Computed values

crystal & symmetry & method & result & measured \\
\hline
Ba3CaCo2O8 & P-3m1 & r2SCAN+U shifted to the HSE06 gap & ordinary index no at 589 nm (E ⊥ c) 2.08; refractive index nc at 589 nm 2.22 & - \\
Ag2As2KNa3 & Pm & r2SCAN shifted to the HSE06 gap & refractive index along the b axis at 589 nm 3.91; refractive index at 35° from [001] at a wavelength of 589 nm 3.10; principal refractive index at 589 nm (46° from a) 4.18 & - \\
CsPbMnCl6 & P1 & r2SCAN+U+rVV10 shifted to the HSE06 gap & refractive index at 37° from [001] at a wavelength of 589 nm 1.83; principal refractive index at 589 nm (30° from a) 2.06; refractive index n at 3° from [010] (λ = 589 nm) 2.24 & - \\
H4Na2O6Po & C2/c & r2SCAN+rVV10 shifted to the HSE06 gap & refractive index at 42° from [001] at a wavelength of 589 nm 1.78; refractive index along the b axis at 589 nm 1.81; principal refractive index at 589 nm (37° from a) 1.83 & - \\
La2N2Se & C2/c & r2SCAN shifted to the HSE06 gap & principal refractive index at 589 nm (axis close to the bc-plane normal) 3.02; refractive index along the b axis at 589 nm 3.24; refractive index at 9° from [001] at a wavelength of 589 nm 3.24 & - \\
F8Na2U & I4/mmm & r2SCAN shifted to the HSE06 gap & ordinary index no at 589 nm (E ⊥ c) 1.63; refractive index nc at 589 nm 1.65 & - \\
F2SeSr2 & I4/mmm & r2SCAN shifted to the HSE06 gap & ordinary index no at 589 nm (E ⊥ c) 2.02; refractive index nc at 589 nm 1.91 & - \\
LaPO4 & P21/c & r2SCAN shifted to the HSE06 gap & refractive index along the b axis at 589 nm 1.74; refractive index at 589 nm approximately along c* 1.75; principal refractive index at 589 nm (5° from a) 1.78 & refractive index 1.787 (monazite, at 589 nm, middle principal value) \\
DyO8Rb3Ta2 & P-3m1 & r2SCAN shifted to the HSE06 gap & ordinary index no at 589 nm (E ⊥ c) 1.76; refractive index nc at 589 nm 1.81 & - \\
AcLaNa2Se4 & P2/m & r2SCAN+rVV10 shifted to the HSE06 gap & index of refraction for 589 nm light polarized perpendicular to the bc-plane 2.38; refractive index along the b axis at 589 nm 2.52; refractive index nc at 589 nm 2.52 & - \\
Ca2Li3O6Ru & C2/m & r2SCAN shifted to the HSE06 gap & refractive index at 589 nm approximately along c* 2.11; principal refractive index at 589 nm (11° from a) 2.14; refractive index n at 6° from [010] (λ = 589 nm) 2.16 & - \\
Hf4MnO24P6 & R-3 & r2SCAN+U shifted to the HSE06 gap & ordinary index no at 589 nm (E ⊥ c) 1.67; refractive index nc at 589 nm 1.68 & - \\
Br3CsZn & C2/m & r2SCAN+rVV10 shifted to the HSE06 gap & principal refractive index at 589 nm (42° from a) 1.78; refractive index along the b axis at 589 nm 1.82; refractive index at 42° from [001] at a wavelength of 589 nm 1.82 & - \\
BrCoO2Sb & P21/m & r2SCAN+U+rVV10 shifted to the HSE06 gap & principal refractive index at 589 nm (28° from a) 2.22; refractive index along the b axis at 589 nm 2.28; refractive index at 15° from [001] at a wavelength of 589 nm 2.39 & - \\
AuPSr2 & R3m & r2SCAN+rVV10 shifted to the HSE06 gap & ordinary index no at 589 nm (E ⊥ c) 2.95; refractive index nc at 589 nm 3.60 & - \\
Bi4CoFe3O12 & P1 & r2SCAN+U shifted to the HSE06 gap & refractive index at 29° from [001] at a wavelength of 589 nm 2.37; refractive index n at 9° from [010] (λ = 589 nm) 2.44; principal refractive index at 589 nm (32° from a) 2.50 & - \\
C13H13N3O2 & P21 & r2SCAN+rVV10 shifted to the HSE06 gap & refractive index at 24° from [001] at a wavelength of 589 nm 1.61; refractive index along the b axis at 589 nm 1.77; principal refractive index at 589 nm (43° from a) 1.87 & - \\
CeScS3 & Pnma & r2SCAN shifted to the HSE06 gap & a-axis refractive index at 589 nm 2.59; refractive index along the b axis at 589 nm 2.57; refractive index nc at 589 nm 2.55 & - \\
AsO5PbTl & C2/c & r2SCAN shifted to the HSE06 gap & index of refraction for 589 nm light polarized perpendicular to the bc-plane 2.08; refractive index nc at 589 nm 2.18; refractive index along the b axis at 589 nm 2.20 & - \\
BeCsSe3Tm & P21/m & r2SCAN+rVV10 shifted to the HSE06 gap & refractive index at 28° from [001] at a wavelength of 589 nm 2.24; principal refractive index at 589 nm (51° from a) 2.35; refractive index along the b axis at 589 nm 2.38 & - \\
HILi & C2/m & r2SCAN shifted to the HSE06 gap + SOC & refractive index at 24° from [001] at a wavelength of 589 nm 1.72; refractive index along the b axis at 589 nm 1.74; principal refractive index at 589 nm (24° from a) 1.76 & - \\
Cs2K2O6Pu & C2/m & r2SCAN shifted to the HSE06 gap & principal refractive index at 589 nm (7° from a) 1.88; refractive index at 589 nm approximately along c* 1.91; refractive index along the b axis at 589 nm 1.91 & - \\
Br2OSr2 & Ibam & r2SCAN+rVV10 shifted to the HSE06 gap & a-axis refractive index at 589 nm 1.82; refractive index along the b axis at 589 nm 1.84; refractive index nc at 589 nm 1.83 & - \\
K3AcU2Te6 & C2/m & r2SCAN+rVV10 shifted to the HSE06 gap & refractive index along the b axis at 589 nm 2.29; principal refractive index at 589 nm (3° from a) 2.31; refractive index at 589 nm approximately along c* 2.32 & - \\
Br8Ca3Mn & R-3m & r2SCAN+U+rVV10 shifted to the HSE06 gap & ordinary index no at 589 nm (E ⊥ c) 1.85; refractive index nc at 589 nm 1.82 & - \\
Sb2O2Se & I4/mmm & r2SCAN shifted to the HSE06 gap & ordinary index no at 589 nm (E ⊥ c) 4.62; refractive index nc at 589 nm 3.76 & - \\
Br2CdCl2In2 & C2/m & r2SCAN+rVV10 shifted to the HSE06 gap & refractive index at 589 nm normal to the ab plane 2.24; refractive index along the b axis at 589 nm 2.32; a-axis refractive index at 589 nm 2.39 & - \\
F2HgNi & Fdd2 & r2SCAN+U shifted to the HSE06 gap & a-axis refractive index at 589 nm 2.42; refractive index along the b axis at 589 nm 2.48; refractive index nc at 589 nm 2.50 & - \\
CsF4H3 & R-3c & r2SCAN shifted to the HSE06 gap & ordinary index no at 589 nm (E ⊥ c) 1.37; refractive index nc at 589 nm 1.34 & - \\
Bi17O34W3 & P1 & r2SCAN+U shifted to the HSE06 gap & principal refractive index at 589 nm (17° from a) 2.58; refractive index n along b* at 589 nm 2.61; refractive index at 32° from [001] at a wavelength of 589 nm 2.67 & - \\
CrMnO8Sb2 & Cmmm & r2SCAN+U shifted to the HSE06 gap & a-axis refractive index at 589 nm 2.09; refractive index along the b axis at 589 nm 1.99; refractive index nc at 589 nm 2.20 & - \\
NaNp2O8Pa & C2 & r2SCAN shifted to the HSE06 gap & refractive index along the b axis at 589 nm 2.10; principal refractive index at 589 nm (59° from a) 2.21; refractive index at 28° from [001] at a wavelength of 589 nm 2.46 & - \\